{"formula": "BeZnSeTe", "sg": "Pmm2", "case": "+1.5% uniaxial strain along [001], other dimensions held", "xc": "r2SCAN", "energy difference ΔE with respect to the unstrained lattice [meV per atom]": 1.445, "σ (uniaxial, tension positive) [GPa]": 1.438}
{"formula": "CoIrGe2", "sg": "Pmn21", "case": "uniaxially strained by +2% along [010], zero transverse strain", "xc": "PET-MAD-S 1.6 (machine-learned potential)", "energy difference ΔE with respect to the unstrained lattice [meV per atom]": 5.830, "σ (uniaxial, tension positive) [GPa]": 6.213}
{"formula": "InAl2NP2", "sg": "Imm2", "case": "+1.5% biaxial strain in the (001) plane", "xc": "PET-OMat-S (machine-learned potential)", "energy difference ΔE with respect to the unstrained lattice [meV per atom]": 3.094, "mean biaxial stress (tension positive) [GPa]": 1.773}
{"formula": "CdHg2ZnTeS3", "sg": "Amm2", "case": "sheared by +4.5% between the [010] and [001] axes", "xc": "r2SCAN+D3(BJ)", "energy difference ΔE with respect to the unstrained lattice [meV per atom]": 4.486, "τ [GPa]": 1.231}